Fe4Ni3 (I4/mmm) / EAM (force field) (remark: doubtful: it relaxed to a cell whose proportions differ from the given one's by over 8%) / c44: 106.1 GPa / Poisson's ratio (Voigt–Reuss–Hill average): 0.345
ordered CdSe0.8Te0.2 (R3m) / Stillinger-Weber (force field) / c44: 25.96 GPa / Poisson's ratio (Voigt–Reuss–Hill average): 0.268 / longitudinal acoustic velocity (polycrystalline average): 3.876 km/s / polycrystalline transverse sound velocity: 2.183 km/s / θ_D^el: 235.7 K
CoCu2Al4 (R-3m) / SevenNet-0 (machine-learned potential) / c44: 43.11 GPa / Poisson's ratio (Voigt–Reuss–Hill average): 0.360 / longitudinal acoustic velocity (polycrystalline average): 5.788 km/s / polycrystalline transverse sound velocity: 2.709 km/s / θ_D^el: 378.8 K
Ta3VCrN5 (R3m) / PET-OMat-S (machine-learned potential) / c44: 97.91 GPa / Poisson's ratio (Voigt–Reuss–Hill average): 0.355 / longitudinal acoustic velocity (polycrystalline average): 5.634 km/s / polycrystalline transverse sound velocity: 2.673 km/s / θ_D^el: 415.0 K
CdBi2O6 (P-31m) / MACE-MPA-0 (machine-learned potential) / c44: 28.35 GPa / Poisson's ratio (Voigt–Reuss–Hill average): 0.329 / longitudinal acoustic velocity (polycrystalline average): 4.170 km/s / polycrystalline transverse sound velocity: 2.106 km/s / θ_D^el: 286.1 K
Sc2Cu9Ga (P4/mmm) / MACE-MPA-0 (machine-learned potential) / c44: 52.65 GPa / Poisson's ratio (Voigt–Reuss–Hill average): 0.371 / longitudinal acoustic velocity (polycrystalline average): 4.599 km/s / polycrystalline transverse sound velocity: 2.083 km/s / θ_D^el: 290.8 K
Hf2SnSSe5 (P3m1) / PET-OMAD-S+D3(BJ) (machine-learned potential) / c44: 17.89 GPa / Poisson's ratio (Voigt–Reuss–Hill average): 0.237
ordered In0.5Al0.5Te (R-3m) / SevenNet-0 (machine-learned potential) / c44: 20.67 GPa / Poisson's ratio (Voigt–Reuss–Hill average): 0.273 / longitudinal acoustic velocity (polycrystalline average): 3.140 km/s / polycrystalline transverse sound velocity: 1.754 km/s / θ_D^el: 188.2 K
NaBrF6 (R-3m) / DFT-LDA / c44: -117.7 GPa
ordered ScTe0.5S0.5 (P4/mmm), fixed Sc2TeSe cell / PET-OMAD-S (machine-learned potential) / c44: 22.61 GPa / Poisson's ratio (Voigt–Reuss–Hill average): 0.268 / longitudinal acoustic velocity (polycrystalline average): 5.041 km/s / polycrystalline transverse sound velocity: 2.839 km/s / θ_D^el: 335.0 K
Ta2MoCo8Ni (P3m1) / EAM (force field) / c44: 38.97 GPa / Poisson's ratio (Voigt–Reuss–Hill average): 0.359 / longitudinal acoustic velocity (polycrystalline average): 4.838 km/s / polycrystalline transverse sound velocity: 2.266 km/s / θ_D^el: 326.0 K
In3Al3As2Sb4 (P3m1) / DFT (PBEsol) / c44: 20.68 GPa / Poisson's ratio (Voigt–Reuss–Hill average): 0.292 / empirically estimated Vickers hardness: 3.779 GPa / longitudinal acoustic velocity (polycrystalline average): 4.156 km/s / polycrystalline transverse sound velocity: 2.252 km/s / θ_D^el: 241.3 K
Hg2GeTe4 (I-42m) / PET-OMAD-S (machine-learned potential) / c44: 16.13 GPa / Poisson's ratio (Voigt–Reuss–Hill average): 0.306 / longitudinal acoustic velocity (polycrystalline average): 2.223 km/s / polycrystalline transverse sound velocity: 1.176 km/s / θ_D^el: 121.3 K
Mg2AuZn3 (R-3m) / PET-OMat-S (machine-learned potential) / c44: 35.09 GPa / Poisson's ratio (Voigt–Reuss–Hill average): 0.296 / longitudinal acoustic velocity (polycrystalline average): 4.134 km/s / polycrystalline transverse sound velocity: 2.227 km/s / θ_D^el: 286.6 K
Ga6N4PAs (P3m1) / r2SCAN meta-GGA / c44: 65.16 GPa / Poisson's ratio (Voigt–Reuss–Hill average): 0.254 / empirically estimated Vickers hardness: 11.57 GPa / longitudinal acoustic velocity (polycrystalline average): 6.457 km/s / polycrystalline transverse sound velocity: 3.707 km/s / θ_D^el: 503.9 K
Fe6PtPdMn2 (P4mm) / MACE-MPA-0 (machine-learned potential) / c44: 106.7 GPa / Poisson's ratio (Voigt–Reuss–Hill average): 0.298 / longitudinal acoustic velocity (polycrystalline average): 4.748 km/s / polycrystalline transverse sound velocity: 2.549 km/s / θ_D^el: 366.1 K
Nb4Mo3Co2 (P-3m1) / PET-OMat-S (machine-learned potential) / c44: 64.81 GPa / Poisson's ratio (Voigt–Reuss–Hill average): 0.346 / longitudinal acoustic velocity (polycrystalline average): 5.542 km/s / polycrystalline transverse sound velocity: 2.689 km/s / θ_D^el: 358.3 K
SrCaAu2Pb2 (P-3m1) / PET-OMat-S (machine-learned potential) / c44: 16.65 GPa / Poisson's ratio (Voigt–Reuss–Hill average): 0.283 / longitudinal acoustic velocity (polycrystalline average): 2.628 km/s / polycrystalline transverse sound velocity: 1.445 km/s / θ_D^el: 158.9 K
Pt2Au3 (I4/mmm) / MACE-MPA-0 (machine-learned potential) / c44: 45.31 GPa / Poisson's ratio (Voigt–Reuss–Hill average): 0.402 / longitudinal acoustic velocity (polycrystalline average): 3.346 km/s / polycrystalline transverse sound velocity: 1.358 km/s / θ_D^el: 177.9 K
ZnLa2MnO6 (R-3) / r2SCAN meta-GGA / c44: 65.96 GPa / maximum spin magnetic moment on a single atom: 2.626 μB / Poisson's ratio (Voigt–Reuss–Hill average): 0.332 / longitudinal acoustic velocity (polycrystalline average): 6.159 km/s / polycrystalline transverse sound velocity: 3.088 km/s / θ_D^el: 453.1 K
HfCuSi (P63/mmc) / SevenNet-0 (machine-learned potential) / c44: 53.39 GPa / Poisson's ratio (Voigt–Reuss–Hill average): 0.350 / longitudinal acoustic velocity (polycrystalline average): 4.507 km/s / polycrystalline transverse sound velocity: 2.163 km/s / θ_D^el: 290.4 K
SrCd3Ga2 (P6/mmm), on the lattice of SrAg3Ga2 / PET-OMat-S (machine-learned potential) / c44: 24.83 GPa / Poisson's ratio (Voigt–Reuss–Hill average): 0.361 / longitudinal acoustic velocity (polycrystalline average): 3.845 km/s / polycrystalline transverse sound velocity: 1.794 km/s / θ_D^el: 216.7 K
Au3GaTe4 (I-42m) / PET-OMat-S (machine-learned potential) / c44: 19.73 GPa / Poisson's ratio (Voigt–Reuss–Hill average): 0.363
DyPdCu3Au (R3m) / MACE-MPA-0 (machine-learned potential) / c44: 41.59 GPa / Poisson's ratio (Voigt–Reuss–Hill average): 0.342 / longitudinal acoustic velocity (polycrystalline average): 3.712 km/s / polycrystalline transverse sound velocity: 1.820 km/s / θ_D^el: 241.3 K